Calculated properties

Calculations on Cs2PbBr4 (C2/m) with hybrid DFT (HSE06) yield a calculated band-gap energy of 3.73 eV.
With hybrid DFT (HSE06), we obtain for trigonal SbB7P6As2 (P3m1, trigonal) a calculated band-gap energy of 0.00 eV.
Calculations on tetragonal BaSr2Sc2O6 (I4/mmm, tetragonal) with CAM-B3LYP+SOC yield a calculated band-gap energy of 6.45 eV.
Calculations on trigonal SrCu2CdSb2 (P-3m1, trigonal) with hybrid DFT (HSE06) yield a calculated band-gap energy of 0.00 eV.
With DFT (r2SCAN), we obtain for Zr2SnS2Se4 (P3m1) a calculated band-gap energy of 0.60 eV.
Calculations on tetragonal Y2CoNi4Si3 (P-4m2, tetragonal) (uniaxial strain ∥ [100]: +2%, transverse dimensions constant) with DFT (r2SCAN) yield a calculated band-gap energy of 0.00 eV.
Calculations on LiAg4Zn4 (I4/mmm) with HISS yield a calculated band-gap energy of 0.00 eV.
Calculations on triclinic C3H5NS2 (P-1, triclinic) (at 6 GPa) with HSE06+D3 yield a calculated band-gap energy of 3.37 eV.
With rVV10, we obtain for orthorhombic Cu2SnS2Te (Imm2, orthorhombic) a calculated band-gap energy of 0.00 eV.
With hybrid DFT (HSE06), we obtain for tetragonal V2PtNi3 (P4/mmm, tetragonal) a calculated band-gap energy of 0.00 eV.
With OFR2, we obtain for Pd5SnTe2 (I4/mmm) (+2% biaxial strain in the (001) plane) a calculated band-gap energy of 0.00 eV.
Calculations on tetragonal CoPtNi2Si4 (I4mm, tetragonal) (I4mm site ordering, fraction of unlike pairs = 20%) with HISS yield a calculated band-gap energy of 0.00 eV.